Computed values

crystal, symmetry, system, experimental value, method, remark, result
Mg2ZnO3, P4/mmm, -, -, r²SCAN, -, cell parameter a 2.988 Å; lattice parameter c 12.67 Å
Co₅Rh₄, I4/mmm, "(110) slab, 10.8 Å thick film", -, r²SCAN, doubtful, vacuum work function 4.68 eV
HgCd₂Mg₃Te₆, Cm, "neutral vacant Cd site (site 1 of 2), pure-element reservoirs, 36-atom supercell", -, HSE06, doubtful: it includes the strain energy of another functional's geometry, formation energy E_f 3.73 eV
MoSi2-type Ti2Pd, I4/mmm, "Ag substituting for Pd, 1 in 9", -, r²SCAN, -, density of states within about 0.4 eV of the Fermi energy 0.709 states/eV per atom
HfO₂, P4₂/nmc, "Hf-site Fe, dopant: Fe, 12.5%", undoped HfO2 (amorphous): band gap = 5.7 eV (electron energy loss spectroscopy), HSE06, -, computed widest band gap in the vicinity of the Fermi level 2.236 eV; computed energy gap between occupied and unoccupied states 1.406 eV; net μ_spin per cell 4 Bohr magnetons; largest single-site spin moment (m_max) 3.531 Bohr magnetons
fluorite-type In₂Au, -, "In-site Ti, dopant: Ti, 25%", -, r²SCAN, -, density of states within about 0.4 eV of the Fermi energy 0.470 states/eV per atom
Mn5Si3-type Y₅Si₃, -, "Y-site Sr (15-fold site), 1 of 20 replaced", -, HSE06, -, energy of substitution 1.22 eV
Hg₄CdSeTe₄, Imm2, "(100) slab, 9.1 Å thick film", -, PBEsol, -, surface energy 0.19 J/m²
Cr3GaHfSe8, R3m, "neutral Se vacancy (next to 2 Cr and 1 Hf), 26-atom cell", -, r²SCAN, -, "avg. 1NN radial relaxation around the defect (+ outward, − inward) 0.178 Å; maximum host-atom displacement Δr_max 0.418 Å"
BiSn₅Cu₅Au, P1, "neutral vacant Sn site (site 1 of 5), periodic cell with 24 atoms", -, r²SCAN, -, "avg. 1NN radial relaxation around the defect (+ outward, − inward) 0.047 Å; maximum host-atom displacement Δr_max 0.193 Å"
ScPt2Ga7, I4/mmm, "neutral Ga vacancy (4-fold site), 30-atom cell, from the pure elements", -, PBEsol, -, formation energy E_f 1.33 eV
Ga₅InPt₁₀, P2/m, -, -, LDA, doubtful: it includes the strain energy of another functional's geometry, mixing energy relative to Pt₅Ga₃ and Pt₅In₃ in the Pbam structure 18.57 meV/atom